Calculated properties

[r2SCAN with spin–orbit coupling] Ba2Nb2O7 in C2/m: valence spin splitting = 0.00 meV, valence spin splitting coefficient α = 0.00 eV Å, conduction spin splitting = 0.00 meV, conduction spin splitting coefficient α = 0.00 eV Å
[r2SCAN+U+rVV10] RbTlVCl₄ in I4mm, no. 107: field gradient Vzz (Rb) = -1.01 ×10²¹ V/m², field gradient's asymmetry (Rb) = 0.00, quadrupole coupling size (Rb) = 3.27 MHz, highest NQR line (Rb) = 1.63 MHz, field gradient Vzz (Tl) = -2.40 ×10²¹ V/m², field gradient's asymmetry (Tl) = 0.00
[r2SCAN+rVV10] C₇H₁₀N₂O₆ in C2/c, no. 15: mean electron mass = 6.10 electron masses
[DFT-r2SCAN] ScFe₆Ga₆ in Immm, no. 71: interband ε2 (3 eV) = 14, interband ε2 (5 eV) = 9.2
[DFT-r2SCAN] DyPtP in P-6m2: interband ε2 (0.5 eV) = 15, interband ε2 (0.75 eV) = 21, interband ε2 (1 eV) = 12, interband ε2 (1.25 eV) = 5.4, interband ε2 (1.5 eV) = 13, interband ε2 (2 eV) = 13
[DFT-r2SCAN] Mg₂WPt₉ in P4/mmm, no. 123: nearest neighbours (Mg–Pt) = 2.74 Å, nearest neighbours (Pt–Pt) = 2.74 Å, nearest neighbours (W–Pt) = 2.74 Å
[DFT-r2SCAN] Fe₃Co₄Ir in P4/mmm, no. 123: absorption of a small sphere in water (400 to 700 nm) = 13 μm²/μm³, absorption of a small sphere in water (700 to 1350 nm) = 5.1 μm²/μm³
[DFT-r2SCAN] Ba₄Cu in Pm3̄m, no. 221: nearest neighbours (Ba–Cu) = 3.26 Å, nearest neighbours (Ba–Ba) = 4.61 Å
[DFT-r2SCAN] ScZnGaSi in Pmmm, no. 47: reflectance (450 nm) = 64 %, reflectance (550 nm) = 66 %, reflectance (633 nm) = 64 %, reflectance (650 nm) = 64 %
[DFT-r2SCAN] Ca₂MgRh₄Ga₃ in P4̄m2, no. 115: absorption of a small sphere in water (400 to 700 nm) = 20 μm²/μm³, absorption of a small sphere in water (700 to 1350 nm) = 5.3 μm²/μm³
[DFT-r2SCAN] SrLa₅N₆ in C2/m, no. 12: states at the Fermi level per eV per atom of its element (Sr 4d) = 0.19, states at the Fermi level per eV per atom of its element (La 5d) = 0.14, states at the Fermi level per eV per atom of its element (La 4f) = 0.089, states at the Fermi level per eV per atom of its element (N 2p) = 1.19
[DFT-r2SCAN] ZnZr4S8 in R-3m: interband ε2 (0.5 eV) = 10, interband ε2 (0.75 eV) = 11, interband ε2 (1 eV) = 4.3, interband ε2 (1.25 eV) = 3.4, interband ε2 (1.5 eV) = 1.7, interband ε2 (2 eV) = 1.1